Relaxed structures from a DFT study of the reaction PHC(CH3)3* → PC(CH3)3* + H* (decomposition of an adsorbed fragment; the group's H moves to a surface Ge atom that is three or more bonds from its site, and its P atom bonds to a surface Si atom that is two bonds from its site) at the two atoms of one dimer (Si-PHC(CH3)3 and Si-H) on otherwise clean Si0.5Ge0.5(001)-2×1, strained to the lattice of Si (−2.0%)

They can include metastable forms and reference structures, such as a clean host or a free molecule. Learned potentials proposed many of the starting structures, and made any amorphous part.

A slab (C4Ge55H43PSi57), relaxed in r2SCAN+rVV10 with the first 64 atoms held:
160
Lattice="15.3748 0 0 0 15.3748 0 0 0 27.5" pbc="T T F"
H 1.922 0.803 6.033
H 5.766 0.766 6
H 9.609 0.803 6.033
H 13.453 0.766 6
H 1.922 3.04 6.033
H 9.609 3.04 6.033
H 5.766 3.078 6
H 13.453 3.078 6
H 1.922 4.647 6.033
H 5.766 4.647 6.033
H 9.609 4.61 6
H 13.453 4.61 6
H 1.922 6.884 6.033
H 5.766 6.884 6.033
H 9.609 6.921 6
H 13.453 6.921 6
H 1.922 8.453 6
H 5.766 8.453 6
H 9.609 8.453 6
H 13.453 8.491 6.033
H 13.453 10.728 6.033
H 1.922 10.765 6
H 5.766 10.765 6
H 9.609 10.765 6
H 1.922 12.335 6.033
H 5.766 12.335 6.033
H 9.609 12.297 6
H 13.453 12.335 6.033
H 1.922 14.571 6.033
H 5.766 14.571 6.033
H 9.609 14.609 6
H 13.453 14.571 6.033
Si 1.922 1.922 7.018
Ge 5.766 1.922 7.018
Si 9.609 1.922 7.018
Ge 13.453 1.922 7.018
Si 1.922 5.766 7.018
Si 5.766 5.766 7.018
Ge 9.609 5.766 7.018
Ge 13.453 5.766 7.018
Ge 1.922 9.609 7.018
Ge 5.766 9.609 7.018
Ge 9.609 9.609 7.018
Si 13.453 9.609 7.018
Si 1.922 13.453 7.018
Si 5.766 13.453 7.018
Ge 9.609 13.453 7.018
Si 13.453 13.453 7.018
Si 0 1.922 8.424
Ge 3.844 1.922 8.424
Si 7.687 1.922 8.424
Ge 11.531 1.922 8.424
Ge 0 5.766 8.424
Si 3.844 5.766 8.424
Ge 7.687 5.766 8.424
Ge 11.531 5.766 8.424
Ge 0 9.609 8.424
Si 3.844 9.609 8.424
Si 7.687 9.609 8.424
Si 11.531 9.609 8.424
Ge 0 13.453 8.424
Ge 3.844 13.453 8.424
Si 7.687 13.453 8.424
Si 11.531 13.453 8.424
Si 7.693 0.002 9.778
Si 15.347 0.028 9.807
Ge 7.625 3.818 9.843
Si 11.556 3.839 9.825
Ge 15.293 3.811 9.833
Si 3.855 3.87 9.79
Si 0.02 7.688 9.819
Ge 3.887 7.69 9.822
Ge 7.697 7.712 9.847
Ge 11.577 7.716 9.846
Ge 3.849 11.501 9.841
Si 7.669 11.529 9.791
Si 11.521 11.532 9.773
Si 15.341 11.535 9.816
Ge 3.874 0.001 9.868
Ge 11.582 15.344 9.862
Si 1.888 0.031 11.124
Ge 1.924 3.812 11.138
Si 1.93 7.722 11.132
Si 1.871 11.514 11.128
Si 9.597 11.524 11.105
Si 9.587 15.359 11.137
Ge 9.615 3.801 11.171
Si 9.642 7.715 11.179
Si 13.396 3.804 11.285
Ge 5.69 3.862 11.336
Ge 13.531 7.708 11.311
Ge 5.79 11.513 11.323
Ge 13.419 11.555 11.254
Ge 5.837 15.372 11.314
Si 13.512 15.372 11.304
Ge 5.793 7.702 11.364
Si 1.924 1.888 12.509
Si 9.588 1.858 12.524
Ge 1.915 5.792 12.513
Ge 9.582 5.779 12.544
Si 1.903 9.623 12.476
Si 9.565 9.632 12.478
Si 9.576 13.44 12.453
Ge 1.899 13.468 12.48
Si 13.432 1.911 12.686
Ge 13.513 5.714 12.74
Si 13.503 9.651 12.709
Si 13.481 13.47 12.715
Ge 5.71 1.921 12.809
Ge 5.775 13.448 12.816
Ge 5.798 5.776 12.86
Ge 5.79 9.617 12.877
Ge 11.455 1.827 14.045
Ge 0.042 2.041 14.024
Si 3.675 9.514 14.049
Ge 11.477 9.582 13.965
Si 0.09 9.73 13.998
Si 0.048 13.278 14.043
Ge 11.449 13.626 13.996
Si 3.675 1.78 14.075
Ge 7.768 2.008 14.139
Si 0.101 5.615 14.105
Ge 11.508 5.799 14.107
Si 7.874 9.692 14.109
Si 7.832 13.328 14.057
Si 3.721 13.614 14.082
Ge 7.83 5.73 14.231
Ge 3.745 5.936 14.174
Si 0.898 7.688 14.755
Si 8.701 15.336 14.83
Ge 2.81 3.838 14.917
Si 10.522 3.822 14.875
Ge 2.81 11.568 14.853
Ge 10.499 11.59 14.874
Ge 0.909 15.319 14.896
Si 10.824 7.731 15.29
Si 8.44 7.77 15.364
Si 0.505 11.496 15.539
Si 0.506 3.831 15.61
Si 3.071 7.789 15.555
Si 8.224 11.54 15.579
Ge 3.284 0.004 15.718
Ge 10.982 0.007 15.707
Ge 8.286 3.821 15.803
H 5.871 6.564 16.534
H 11.435 7.79 16.649
H 5.748 9.155 16.563
C 5.894 6.59 17.627
P 8.321 8.079 17.6
C 5.773 9.109 17.656
H 8.787 6.765 17.898
H 6.441 5.71 17.973
H 4.859 6.514 17.978
H 4.738 9.075 18.007
H 6.235 10.029 18.021
C 6.531 7.874 18.145
C 6.552 7.858 19.677
H 7.107 6.999 20.059
H 5.527 7.791 20.054
H 7.004 8.766 20.081

A slab (C4Ge55H43PSi57), relaxed in r2SCAN+rVV10 with the first 64 atoms held:
160
Lattice="15.3748 0 0 0 15.3748 0 0 0 27.5" pbc="T T F"
H 1.922 0.803 6.033
H 5.766 0.766 6
H 9.609 0.803 6.033
H 13.453 0.766 6
H 1.922 3.04 6.033
H 9.609 3.04 6.033
H 5.766 3.078 6
H 13.453 3.078 6
H 1.922 4.647 6.033
H 5.766 4.647 6.033
H 9.609 4.61 6
H 13.453 4.61 6
H 1.922 6.884 6.033
H 5.766 6.884 6.033
H 9.609 6.921 6
H 13.453 6.921 6
H 1.922 8.453 6
H 5.766 8.453 6
H 9.609 8.453 6
H 13.453 8.491 6.033
H 13.453 10.728 6.033
H 1.922 10.765 6
H 5.766 10.765 6
H 9.609 10.765 6
H 1.922 12.335 6.033
H 5.766 12.335 6.033
H 9.609 12.297 6
H 13.453 12.335 6.033
H 1.922 14.571 6.033
H 5.766 14.571 6.033
H 9.609 14.609 6
H 13.453 14.571 6.033
Si 1.922 1.922 7.018
Ge 5.766 1.922 7.018
Si 9.609 1.922 7.018
Ge 13.453 1.922 7.018
Si 1.922 5.766 7.018
Si 5.766 5.766 7.018
Ge 9.609 5.766 7.018
Ge 13.453 5.766 7.018
Ge 1.922 9.609 7.018
Ge 5.766 9.609 7.018
Ge 9.609 9.609 7.018
Si 13.453 9.609 7.018
Si 1.922 13.453 7.018
Si 5.766 13.453 7.018
Ge 9.609 13.453 7.018
Si 13.453 13.453 7.018
Si 0 1.922 8.424
Ge 3.844 1.922 8.424
Si 7.687 1.922 8.424
Ge 11.531 1.922 8.424
Ge 0 5.766 8.424
Si 3.844 5.766 8.424
Ge 7.687 5.766 8.424
Ge 11.531 5.766 8.424
Ge 0 9.609 8.424
Si 3.844 9.609 8.424
Si 7.687 9.609 8.424
Si 11.531 9.609 8.424
Ge 0 13.453 8.424
Ge 3.844 13.453 8.424
Si 7.687 13.453 8.424
Si 11.531 13.453 8.424
Si 7.666 0 9.79
Si 15.318 0.029 9.814
Ge 7.677 3.815 9.834
Si 11.602 3.845 9.832
Ge 15.33 3.814 9.843
Si 3.895 3.868 9.789
Ge 3.827 7.688 9.819
Ge 7.658 7.715 9.843
Ge 11.541 7.719 9.842
Si 15.341 7.686 9.822
Ge 3.882 11.503 9.836
Si 7.702 11.527 9.772
Si 11.559 11.532 9.78
Si 15.366 11.534 9.813
Ge 11.545 15.342 9.863
Ge 3.833 15.373 9.874
Si 1.848 0.027 11.148
Ge 1.978 3.811 11.142
Si 1.866 7.712 11.138
Si 1.906 11.513 11.114
Si 9.623 11.521 11.09
Ge 9.664 3.808 11.172
Si 9.595 7.726 11.167
Si 9.555 15.347 11.157
Si 13.466 0.008 11.3
Ge 5.752 3.841 11.316
Si 13.445 3.831 11.309
Ge 5.735 7.699 11.34
Ge 13.475 7.713 11.323
Ge 5.842 11.524 11.295
Ge 13.471 11.546 11.272
Ge 5.789 15.366 11.32
Si 1.926 1.895 12.523
Si 9.601 1.864 12.524
Ge 1.915 5.784 12.533
Ge 9.661 5.797 12.527
Si 1.902 9.628 12.456
Si 9.643 9.64 12.469
Ge 1.906 13.445 12.495
Si 9.591 13.41 12.462
Si 13.443 1.923 12.686
Si 13.483 9.644 12.741
Si 13.496 13.484 12.703
Ge 5.723 1.919 12.816
Ge 13.481 5.743 12.785
Ge 5.758 5.766 12.815
Ge 5.759 9.623 12.822
Ge 5.797 13.433 12.817
Ge 0.044 1.871 14.039
Si 0.101 9.549 13.992
Si 7.849 9.61 14.026
Si 3.667 9.71 14.021
Ge 11.461 9.687 14.023
Ge 11.472 13.321 13.984
Ge 7.791 1.769 14.122
Si 3.69 2.001 14.084
Ge 11.476 2.058 14.063
Si 0.091 5.916 14.12
Ge 7.803 5.854 14.145
Si 3.745 13.281 14.078
Si 7.845 13.538 14.081
Si 0.043 13.576 14.071
Ge 3.755 5.641 14.211
Ge 11.46 5.72 14.151
Si 0.953 3.898 14.848
Si 2.791 7.703 14.806
Si 0.944 11.569 14.771
Si 8.787 11.569 14.843
Ge 2.856 15.314 14.884
Ge 10.555 15.36 14.872
Ge 8.782 3.81 14.984
Si 10.917 7.742 15.274
Si 8.528 7.794 15.359
Si 0.569 7.773 15.52
Si 11.076 3.849 15.644
Si 8.269 15.296 15.621
Ge 0.475 0.002 15.69
Ge 3.213 3.751 15.749
Ge 3.215 11.487 15.654
Ge 11.064 11.527 15.687
H 5.568 8.833 16.166
H 5.918 6.317 16.321
H 11.435 7.81 16.674
C 5.479 8.863 17.256
C 5.847 6.392 17.41
H 4.42 8.74 17.507
P 8.12 8.13 17.55
H 5.786 9.856 17.593
H 4.799 6.224 17.682
H 6.439 5.582 17.843
C 6.306 7.757 17.908
H 8.679 6.888 17.964
C 6.158 7.827 19.432
H 5.111 7.667 19.704
H 6.466 8.8 19.819
H 6.755 7.058 19.926

A slab (C4Ge55H43PSi57), relaxed in r2SCAN+rVV10 with the first 64 atoms held:
160
Lattice="15.3748 0 0 0 15.3748 0 0 0 27.5" pbc="T T F"
H 1.922 0.803 6.033
H 5.766 0.766 6
H 9.609 0.803 6.033
H 13.453 0.766 6
H 1.922 3.04 6.033
H 9.609 3.04 6.033
H 5.766 3.078 6
H 13.453 3.078 6
H 1.922 4.647 6.033
H 5.766 4.647 6.033
H 9.609 4.61 6
H 13.453 4.61 6
H 1.922 6.884 6.033
H 5.766 6.884 6.033
H 9.609 6.921 6
H 13.453 6.921 6
H 1.922 8.453 6
H 5.766 8.453 6
H 9.609 8.453 6
H 13.453 8.491 6.033
H 13.453 10.728 6.033
H 1.922 10.765 6
H 5.766 10.765 6
H 9.609 10.765 6
H 1.922 12.335 6.033
H 5.766 12.335 6.033
H 9.609 12.297 6
H 13.453 12.335 6.033
H 1.922 14.571 6.033
H 5.766 14.571 6.033
H 9.609 14.609 6
H 13.453 14.571 6.033
Si 1.922 1.922 7.018
Ge 5.766 1.922 7.018
Si 9.609 1.922 7.018
Ge 13.453 1.922 7.018
Si 1.922 5.766 7.018
Si 5.766 5.766 7.018
Ge 9.609 5.766 7.018
Ge 13.453 5.766 7.018
Ge 1.922 9.609 7.018
Ge 5.766 9.609 7.018
Ge 9.609 9.609 7.018
Si 13.453 9.609 7.018
Si 1.922 13.453 7.018
Si 5.766 13.453 7.018
Ge 9.609 13.453 7.018
Si 13.453 13.453 7.018
Si 0 1.922 8.424
Ge 3.844 1.922 8.424
Si 7.687 1.922 8.424
Ge 11.531 1.922 8.424
Ge 0 5.766 8.424
Si 3.844 5.766 8.424
Ge 7.687 5.766 8.424
Ge 11.531 5.766 8.424
Ge 0 9.609 8.424
Si 3.844 9.609 8.424
Si 7.687 9.609 8.424
Si 11.531 9.609 8.424
Ge 0 13.453 8.424
Ge 3.844 13.453 8.424
Si 7.687 13.453 8.424
Si 11.531 13.453 8.424
Si 7.685 0.001 9.784
Si 15.334 0.028 9.812
Ge 7.65 3.817 9.845
Si 11.576 3.843 9.825
Ge 15.303 3.811 9.832
Si 3.865 3.871 9.796
Ge 3.862 7.69 9.81
Ge 7.685 7.716 9.837
Si 15.372 7.687 9.826
Ge 3.857 11.503 9.845
Si 7.68 11.528 9.783
Si 11.539 11.532 9.769
Si 15.353 11.533 9.81
Ge 3.862 0 9.864
Ge 11.567 7.716 9.852
Ge 11.562 15.34 9.872
Si 1.88 0.033 11.124
Ge 1.932 3.816 11.141
Si 1.914 7.722 11.129
Si 1.878 11.516 11.131
Si 9.61 11.523 11.087
Ge 9.643 3.811 11.175
Si 9.615 7.722 11.172
Ge 13.444 11.542 11.247
Si 9.566 15.346 11.16
Ge 5.818 -0.001 11.311
Ge 5.716 3.85 11.336
Si 13.416 3.813 11.292
Ge 5.771 7.704 11.332
Ge 13.513 7.703 11.336
Ge 5.809 11.529 11.319
Si 13.494 15.37 11.313
Si 1.927 1.889 12.509
Si 9.598 1.866 12.524
Ge 1.914 5.799 12.518
Ge 9.655 5.796 12.54
Si 1.905 9.621 12.472
Si 9.65 9.643 12.463
Si 9.587 13.408 12.466
Ge 1.904 13.472 12.483
Si 13.439 1.912 12.689
Si 13.484 9.654 12.727
Si 13.492 13.459 12.705
Ge 5.715 1.918 12.821
Ge 13.488 5.708 12.773
Ge 5.77 5.787 12.83
Ge 5.765 9.615 12.839
Ge 5.785 13.453 12.826
Ge 0.049 2.041 14.026
Si 3.672 9.508 14.05
Si 7.866 9.615 14.025
Si 0.09 9.723 13.989
Ge 11.471 9.699 14.011
Si 0.052 13.272 14.044
Ge 11.47 13.307 13.987
Si 3.676 1.774 14.075
Ge 7.789 1.775 14.122
Ge 11.472 2.055 14.064
Si 0.096 5.612 14.108
Ge 11.473 5.7 14.141
Si 7.837 13.549 14.085
Si 3.728 13.62 14.084
Ge 3.742 5.941 14.181
Ge 7.806 5.875 14.182
Si 0.898 7.684 14.757
Ge 2.82 11.571 14.85
Si 8.782 11.581 14.844
Ge 2.818 3.833 14.916
Ge 0.907 15.314 14.899
Ge 10.562 15.353 14.87
Ge 8.777 3.815 14.992
Si 10.968 7.737 15.246
Si 8.585 7.819 15.367
Si 0.518 11.486 15.531
Si 0.518 3.831 15.611
Si 11.074 3.845 15.648
Si 3.074 7.792 15.57
Si 8.278 15.304 15.62
Ge 3.283 0.003 15.723
Ge 11.06 11.521 15.693
H 5.805 9.252 16.449
H 5.931 6.677 16.532
H 11.496 7.807 16.642
C 5.82 9.253 17.544
C 5.964 6.736 17.623
P 8.375 8.249 17.567
H 4.78 9.226 17.883
H 6.268 10.192 17.879
H 6.529 5.877 17.993
H 4.933 6.653 17.985
H 8.874 6.982 17.983
C 6.582 8.047 18.095
C 6.585 8.096 19.627
H 5.556 8.039 19.994
H 7.028 9.022 19.998
H 7.14 7.257 20.052

A slab (C4Ge55H43PSi57), relaxed in r2SCAN+rVV10 with the first 64 atoms held:
160
Lattice="15.3748 0 0 0 15.3748 0 0 0 27.5" pbc="T T F"
H 1.922 0.803 6.033
H 5.766 0.766 6
H 9.609 0.803 6.033
H 13.453 0.766 6
H 1.922 3.04 6.033
H 9.609 3.04 6.033
H 5.766 3.078 6
H 13.453 3.078 6
H 1.922 4.647 6.033
H 5.766 4.647 6.033
H 9.609 4.61 6
H 13.453 4.61 6
H 1.922 6.884 6.033
H 5.766 6.884 6.033
H 9.609 6.921 6
H 13.453 6.921 6
H 1.922 8.453 6
H 5.766 8.453 6
H 9.609 8.453 6
H 13.453 8.491 6.033
H 13.453 10.728 6.033
H 1.922 10.765 6
H 5.766 10.765 6
H 9.609 10.765 6
H 1.922 12.335 6.033
H 5.766 12.335 6.033
H 9.609 12.297 6
H 13.453 12.335 6.033
H 1.922 14.571 6.033
H 5.766 14.571 6.033
H 9.609 14.609 6
H 13.453 14.571 6.033
Si 1.922 1.922 7.018
Ge 5.766 1.922 7.018
Si 9.609 1.922 7.018
Ge 13.453 1.922 7.018
Si 1.922 5.766 7.018
Si 5.766 5.766 7.018
Ge 9.609 5.766 7.018
Ge 13.453 5.766 7.018
Ge 1.922 9.609 7.018
Ge 5.766 9.609 7.018
Ge 9.609 9.609 7.018
Si 13.453 9.609 7.018
Si 1.922 13.453 7.018
Si 5.766 13.453 7.018
Ge 9.609 13.453 7.018
Si 13.453 13.453 7.018
Si 0 1.922 8.424
Ge 3.844 1.922 8.424
Si 7.687 1.922 8.424
Ge 11.531 1.922 8.424
Ge 0 5.766 8.424
Si 3.844 5.766 8.424
Ge 7.687 5.766 8.424
Ge 11.531 5.766 8.424
Ge 0 9.609 8.424
Si 3.844 9.609 8.424
Si 7.687 9.609 8.424
Si 11.531 9.609 8.424
Ge 0 13.453 8.424
Ge 3.844 13.453 8.424
Si 7.687 13.453 8.424
Si 11.531 13.453 8.424
Si 7.674 0.002 9.783
Si 15.323 0.028 9.81
Ge 7.657 3.817 9.835
Si 11.582 3.842 9.834
Ge 15.325 3.814 9.843
Si 3.89 3.869 9.787
Ge 3.846 7.686 9.826
Ge 11.551 7.72 9.84
Si 15.356 7.688 9.817
Ge 3.869 11.502 9.83
Si 7.7 11.527 9.772
Si 11.553 11.532 9.783
Si 15.352 11.536 9.819
Ge 3.835 -0.001 9.875
Ge 7.673 7.711 9.852
Ge 11.557 15.343 9.858
Si 1.849 0.027 11.149
Ge 1.973 3.812 11.14
Si 1.878 7.715 11.135
Si 1.897 11.513 11.114
Si 9.617 11.522 11.097
Si 9.565 15.354 11.143
Ge 9.639 3.798 11.176
Si 9.618 7.717 11.18
Ge 5.802 0.001 11.31
Si 13.479 0.002 11.298
Si 13.43 3.822 11.302
Ge 5.735 3.852 11.324
Ge 13.489 7.728 11.31
Ge 5.83 11.509 11.28
Ge 13.455 11.559 11.288
Ge 5.754 7.683 11.36
Si 9.643 13.429 12.45
Si 1.927 1.896 12.523
Si 9.602 1.855 12.532
Ge 1.92 5.788 12.528
Ge 9.596 5.781 12.542
Si 1.902 9.628 12.456
Si 9.644 9.637 12.481
Ge 1.897 13.444 12.494
Si 13.441 1.92 12.679
Ge 13.512 5.748 12.748
Si 13.482 9.646 12.746
Si 13.462 13.495 12.731
Ge 5.729 1.916 12.811
Ge 5.763 9.624 12.826
Ge 5.762 13.429 12.778
Ge 5.794 5.757 12.854
Ge 0.041 1.872 14.033
Si 0.102 9.554 13.993
Si 7.849 9.596 14.043
Si 3.667 9.705 14.021
Ge 11.461 9.695 14.038
Si 7.817 13.428 14.022
Ge 11.432 13.484 14.033
Ge 11.476 1.821 14.05
Si 3.694 2 14.081
Ge 7.784 2.007 14.149
Ge 11.509 5.823 14.118
Si 0.099 5.924 14.116
Si 3.735 13.276 14.078
Si 0.032 13.582 14.069
Ge 3.76 5.636 14.205
Ge 7.835 5.715 14.213
Si 0.95 3.898 14.84
Si 2.796 7.696 14.81
Si 8.866 11.532 14.846
Si 0.938 11.578 14.773
Si 8.796 15.366 14.842
Si 10.549 3.825 14.87
Ge 2.858 15.315 14.883
Si 10.853 7.771 15.296
Si 8.463 7.741 15.357
Si 0.571 7.778 15.52
Ge 0.477 0.005 15.686
Ge 3.208 3.752 15.743
Ge 3.21 11.483 15.653
Ge 11.123 11.585 15.659
Ge 11.059 15.332 15.687
Ge 8.312 3.824 15.797
H 5.58 8.939 16.179
H 5.842 6.404 16.311
H 11.409 7.789 16.681
C 5.496 8.965 17.27
C 5.75 6.479 17.398
H 4.432 8.89 17.522
H 4.687 6.367 17.646
P 8.1 8.108 17.557
H 5.85 9.94 17.614
H 6.289 5.637 17.838
C 6.27 7.816 17.911
H 8.597 6.836 17.96
C 6.122 7.877 19.435
H 5.068 7.757 19.704
H 6.469 8.832 19.833
H 6.685 7.078 19.922

A slab (C4Ge55H43PSi57), relaxed in r2SCAN+rVV10 with the first 64 atoms held:
160
Lattice="15.3748 0 0 0 15.3748 0 0 0 27.5" pbc="T T F"
H 1.922 0.803 6.033
H 5.766 0.766 6
H 9.609 0.803 6.033
H 13.453 0.766 6
H 1.922 3.04 6.033
H 9.609 3.04 6.033
H 5.766 3.078 6
H 13.453 3.078 6
H 1.922 4.647 6.033
H 5.766 4.647 6.033
H 9.609 4.61 6
H 13.453 4.61 6
H 1.922 6.884 6.033
H 5.766 6.884 6.033
H 9.609 6.921 6
H 13.453 6.921 6
H 1.922 8.453 6
H 5.766 8.453 6
H 9.609 8.453 6
H 13.453 8.491 6.033
H 13.453 10.728 6.033
H 1.922 10.765 6
H 5.766 10.765 6
H 9.609 10.765 6
H 1.922 12.335 6.033
H 5.766 12.335 6.033
H 9.609 12.297 6
H 13.453 12.335 6.033
H 1.922 14.571 6.033
H 5.766 14.571 6.033
H 9.609 14.609 6
H 13.453 14.571 6.033
Si 1.922 1.922 7.018
Ge 5.766 1.922 7.018
Si 9.609 1.922 7.018
Ge 13.453 1.922 7.018
Si 1.922 5.766 7.018
Si 5.766 5.766 7.018
Ge 9.609 5.766 7.018
Ge 13.453 5.766 7.018
Ge 1.922 9.609 7.018
Ge 5.766 9.609 7.018
Ge 9.609 9.609 7.018
Si 13.453 9.609 7.018
Si 1.922 13.453 7.018
Si 5.766 13.453 7.018
Ge 9.609 13.453 7.018
Si 13.453 13.453 7.018
Si 0 1.922 8.424
Ge 3.844 1.922 8.424
Si 7.687 1.922 8.424
Ge 11.531 1.922 8.424
Ge 0 5.766 8.424
Si 3.844 5.766 8.424
Ge 7.687 5.766 8.424
Ge 11.531 5.766 8.424
Ge 0 9.609 8.424
Si 3.844 9.609 8.424
Si 7.687 9.609 8.424
Si 11.531 9.609 8.424
Ge 0 13.453 8.424
Ge 3.844 13.453 8.424
Si 7.687 13.453 8.424
Si 11.531 13.453 8.424
Si 7.677 0.001 9.785
Si 15.33 0.028 9.808
Ge 7.652 3.817 9.833
Si 11.58 3.843 9.832
Ge 15.321 3.814 9.845
Si 3.884 3.869 9.784
Ge 3.854 7.687 9.828
Ge 11.552 7.718 9.836
Si 15.362 7.687 9.813
Ge 3.873 11.501 9.833
Si 7.691 11.528 9.779
Si 11.541 11.532 9.784
Si 15.356 11.536 9.82
Ge 7.672 7.711 9.853
Ge 11.564 15.346 9.854
Ge 3.846 15.372 9.878
Si 1.856 0.029 11.146
Ge 1.97 3.813 11.141
Si 1.882 7.716 11.133
Si 1.9 11.515 11.117
Si 9.611 11.524 11.107
Si 9.576 15.358 11.137
Ge 9.635 3.8 11.17
Si 9.622 7.716 11.175
Si 13.484 0.01 11.291
Si 13.424 3.822 11.303
Ge 5.726 3.851 11.316
Ge 13.492 7.717 11.298
Ge 5.823 11.507 11.298
Ge 13.446 11.559 11.278
Ge 5.809 15.362 11.322
Ge 5.757 7.694 11.371
Si 1.922 1.896 12.523
Si 9.593 1.858 12.523
Ge 1.914 5.79 12.526
Ge 9.585 5.78 12.537
Si 1.9 9.627 12.457
Si 9.563 9.63 12.479
Ge 1.901 13.449 12.495
Si 9.58 13.44 12.455
Si 13.436 1.921 12.682
Si 13.502 9.641 12.722
Si 13.484 13.494 12.714
Ge 5.718 1.918 12.802
Ge 13.507 5.747 12.754
Ge 5.786 5.754 12.846
Ge 5.787 13.425 12.808
Ge 5.783 9.622 12.857
Ge 11.461 1.83 14.041
Ge 0.037 1.869 14.034
Si 0.103 9.546 13.997
Ge 11.468 9.573 13.976
Si 3.669 9.7 14.017
Ge 11.451 13.635 13.999
Si 3.689 1.997 14.078
Ge 7.772 2.005 14.133
Ge 11.495 5.817 14.119
Si 0.096 5.92 14.117
Si 7.86 9.689 14.097
Si 3.742 13.27 14.079
Si 7.837 13.315 14.058
Si 0.039 13.582 14.071
Ge 3.754 5.634 14.203
Ge 7.822 5.714 14.206
Si 0.946 3.894 14.843
Si 2.793 7.695 14.809
Si 0.935 11.572 14.772
Si 8.694 15.33 14.83
Si 10.527 3.824 14.872
Ge 10.506 11.594 14.875
Ge 2.86 15.308 14.881
Si 10.78 7.737 15.313
Si 8.391 7.757 15.348
Si 0.566 7.771 15.526
Ge 3.205 11.476 15.649
Si 8.228 11.528 15.575
Ge 0.478 0.006 15.689
Ge 10.975 0.014 15.707
Ge 3.203 3.749 15.741
Ge 8.289 3.819 15.793
H 5.561 8.886 16.191
H 5.811 6.349 16.323
H 11.38 7.796 16.677
C 5.477 8.915 17.282
C 5.711 6.426 17.409
H 4.413 8.848 17.535
P 8.077 8.027 17.572
H 5.842 9.888 17.621
H 4.646 6.326 17.65
H 6.238 5.58 17.854
H 8.542 6.719 17.897
C 6.241 7.759 17.924
C 6.09 7.821 19.447
H 5.036 7.702 19.715
H 6.437 8.777 19.843
H 6.653 7.023 19.936
